Calculated properties

Pd2ZrLi (P6_3/mmc, hexagonal); HSE06; bulk modulus K: 119 GPa
Ag2Al (Cmmm), +1% uniaxial strain along [010], other dimensions held; r²SCAN; mean nearest-neighbor separation: 2.795 Å; shortest center-to-vertex distance in the Al coordination polyhedron: 2.785 Å; largest Al–ligand distance in the first coordination shell: 2.988 Å